formula  case  method  remark  log₁₀ of the pseudo-first-order rate constant per bond in s⁻¹, in equilibrium with gas at 1 bar and 400 °C  log₁₀ of the pseudo-first-order rate constant per bond in s⁻¹, in equilibrium with gas at 1 bar and 900 °C
GeSe2 glass  reaction Se-Se + HBr → Se-Br + H-Se of one molecule with one Se-Se bond, at one 2.34 Å bond picked for a low transition state and for a low product, with the attacked Se bonded to 1 Se and 1 Ge, and the leaving Se to 1 Se and 1 Ge at an angle of 101° to the bond  transition-state theory on r2SCAN+rVV10  not checked against measurements; a learned potential made the glass; other bonds change too; the highest of 2 saddles; counted from a lower form of the glass; no tunnelling or back reaction  0.8  3.2
Hf2Si2O5N2 glass  reaction Si-N + HCl → Si-Cl + H-N of one molecule with one Si-N bond, for a single 1.7 Å bond selected for its low transition-state energy, attacked Si coordinated by 3 O and 1 N, leaving N by 2 Si and 2 Hf at 88°, 121° and 142° to that bond  transition-state theory on r2SCAN+rVV10  not checked against measurements; a learned potential made the glass; the search is unsure in glasses with a metal; the highest of 2 saddles; the attacked bond doesn't fully break; no tunnelling or back reaction  -0.6  2.0
TiSi2O6 glass  reaction Si-O + NH3 → Si-NH2 + H-O of one molecule with one Si-O bond, at a 1.6 Å scissile bond chosen as representative, where the attacked silicon has 4 O ligands and the leaving oxygen binds 1 Si and 2 Ti at 100° and 151° to the bond  transition-state theory on r2SCAN+rVV10  not checked against measurements; a learned potential made the glass; other bonds change too; the search is unsure in glasses with a metal; the attacked bond doesn't fully break; includes a lasting rearrangement of the glass; no tunnelling or back reaction  -8.1  -2.6
a-Si:H with 10 at.% H (H12Si108 model)  reaction Si-Si + HBr → Si-Br + H-Si of one molecule with one Si-Si bond, one site selected for a low TS, d(Si–Si) = 2.43 Å, neighbors: 4 Si (attacked atom), 4 Si (leaving atom), angles to the bond at the leaving atom = 94°, 104°, 126°  transition-state theory on r2SCAN+rVV10  not checked against measurements; a learned potential made the glass; some cells of the glass have a lower form; no tunnelling or back reaction  6.6  6.5